Computed values

A neutral Ge antisite on the Sn site in SnGe5 [Pmm2, no. 25] (24-site supercell, μ_Sn at the Sn-rich limit) was studied in r2SCAN, where its energy of formation equals -0.2 eV. A thin (100)-oriented layer of Ba3AuAg3 (film thickness ~11 Å, plane indexed on the ordered lattice, Cu replacing the outermost Ag atoms) was studied in PBEsol, where its calculated band gap equals 0.0 eV. The (10-10) surface of Mg3La3Pt2Pd [P-62m] (19.8 Å film) was studied in r2SCAN, where its surface energy σ equals 1.0 J m⁻². Within r2SCAN, a Rh atom occupying an Ir lattice site in Ca4IrO6 [R-3c, no. 167] (substituted fraction x = 1/4) is found to have a calculated maximum bandgap in the neighbourhood of the Fermi energy of 2.405 eV and a calculated HOMO-LUMO energy gap ΔEHL of 0.000 eV.